Compound	Space group	Case	Theory	Remark	Result
tetragonal TaVSi2As2	P4mm	-	PET-OMAD-S (machine-learned potential)	-	Voigt–Reuss–Hill shear modulus 106.8 GPa; E_VRH 260.9 GPa; C11 258.3 GPa; C12 113.6 GPa; C13 88.18 GPa; C33 310.6 GPa
tetragonal Hg2BeSTe2	I-4m2	-	PET-MAD-S 1.6 (machine-learned potential)	-	Voigt–Reuss–Hill shear modulus 20.27 GPa; E_VRH 53.56 GPa; C11 80.34 GPa; C12 23.80 GPa; C13 42.71 GPa; C33 70.70 GPa
hexagonal MoPd5	P-62m	-	EAM (force field)	-	Voigt–Reuss–Hill shear modulus 37.79 GPa; E_VRH 105.3 GPa; C11 218.7 GPa; C12 148.5 GPa; C13 115.6 GPa; C33 279.1 GPa
Ba2Sc2O5	P4/mmm	at 20 GPa	DFT-PBEsol	-	Voigt–Reuss–Hill shear modulus 66.36 GPa; E_VRH 178.7 GPa; C11 304.1 GPa; C12 221.7 GPa; C13 135.1 GPa
monoclinic Ba2NiI	P2_1/m	-	PET-OMat-S (machine-learned potential)	-	Voigt–Reuss–Hill shear modulus 6.92 GPa; E_VRH 17.33 GPa; Voigt-Reuss-Hill Poisson ratio ν_VRH 0.252; longitudinal wave speed cL in a polycrystal 2.086 km s⁻¹; S-wave velocity of the polycrystalline material 1.201 km s⁻¹; θD from the mean sound velocity 116.2 K
monoclinic Sn2InTe4	P2/m	-	MACE-MPA-0 (machine-learned potential)	-	Voigt–Reuss–Hill shear modulus 12.12 GPa; E_VRH 30.83 GPa; Voigt-Reuss-Hill Poisson ratio ν_VRH 0.272; longitudinal wave speed cL in a polycrystal 2.526 km s⁻¹; S-wave velocity of the polycrystalline material 1.414 km s⁻¹; θD from the mean sound velocity 145.0 K
cubic TaCu3	Fm-3m	-	PET-OMAD-S (machine-learned potential)	-	Voigt–Reuss–Hill shear modulus 35.02 GPa; E_VRH 98.52 GPa; C11 269.2 GPa; C12 86.25 GPa; C13 172.3 GPa; C33 184.8 GPa
MoCo6Ti5	Cmmm	-	PET-OMat-S (machine-learned potential)	-	Voigt–Reuss–Hill shear modulus 65.16 GPa; E_VRH 172.4 GPa; Voigt-Reuss-Hill Poisson ratio ν_VRH 0.323; longitudinal wave speed cL in a polycrystal 5.896 km s⁻¹; S-wave velocity of the polycrystalline material 3.017 km s⁻¹; θD from the mean sound velocity 424.5 K
rhombohedral Ni2Cu2Zn	R-3m	-	PET-OMat-S (machine-learned potential)	-	Voigt–Reuss–Hill shear modulus 58.27 GPa; E_VRH 154.8 GPa; C11 255.6 GPa; C12 105.9 GPa; C13 92.91 GPa; C33 260.8 GPa
trigonal Cd2SSe	P3m1	-	Stillinger-Weber (force field)	-	Voigt–Reuss–Hill shear modulus 35.97 GPa; E_VRH 89.22 GPa; C11 107.2 GPa; C12 34.42 GPa; C13 30.07 GPa; C33 111.5 GPa
tetragonal MoCo5Si4	P4/mmm	-	DFT (r2SCAN)	doubtful	Voigt–Reuss–Hill shear modulus 91.62 GPa; E_VRH 244.0 GPa; C11 350.6 GPa; C12 172.2 GPa; C13 195.9 GPa; C33 345.1 GPa
orthorhombic Pb2CdSnTe4	Imma	Imma atomic arrangement with 62% mixed pairs	PET-OMat-S (machine-learned potential)	-	Voigt–Reuss–Hill shear modulus 17.52 GPa; E_VRH 45.83 GPa; highest Gamma-point phonon wavenumber of the calculated cell 116.5 cm-1; configurational energy (Cmmm ordering taken as zero) -9.890 meV/atom; Voigt-Reuss-Hill Poisson ratio ν_VRH 0.308; longitudinal wave speed cL in a polycrystal 2.952 km s⁻¹